We ran GGA-PBEsol on AlGaNP (#26) and found that its formation energy is -0.61 eV/atom.
When AuYGe (#186) is calculated with LDA, the formation energy is -0.96 eV/atom.
We ran PET-OMat-S (machine-learned potential) on Al4ScSb5 (#82) and found that its formation energy is -0.17 eV/atom.
We ran GGA-PBEsol on TaNa2FrO4 (#121) and found that its formation energy is -2.23 eV/atom.